Calculated properties

| Compound | Symmetry | System | experiment | Functional | Bulk modulus [GPa] |
|---|---|---|---|---|---|
| hafnium carbide (HfC) | #225 | same cell size and shape as TaC | unstrained HfC (Fm-3m): bulk modulus = 241 GPa (298 K) | PBE | 366 |
| Y₃InGa₂N₆ | #156 | - | - | PET-OMAD-S (machine-learned potential) | 127 |
| ScSbSe₃ | #160 | - | - | PET-OMAD-S+D3(BJ) (machine-learned potential) | 43 |
| La₂PbHfO₆ | #148 | - | - | PBEsol | 98 |
| RbB₃C₅ | #38 | - | - | SevenNet-l3i5 (machine-learned potential) | 85 |
| TiWN | #156 | - | - | PET-OMat-S (machine-learned potential) | 237 |
| Pt | Fm-3m | - | bulk modulus = 280 GPa (isothermal) | PBEsol | 285 |
| LuScN₂ | #12 | - | - | PET-OMAD-S (machine-learned potential) | 185 |
| TmCo₃Ag₂ | #191 | - | - | PET-OMat-S (machine-learned potential) | 119 |
| zirconium diselenide (ZrSe₂) | #164 | - | - | PET-OMAD-S+D3(BJ) (machine-learned potential) | 44 |
| PdCoNi₆ | #123 | - | - | PET-OMat-S (machine-learned potential) | 195 |
| Bi₃Te₂Se | #156 | - | - | PET-OMat-S+D3(BJ) (machine-learned potential) | 38 |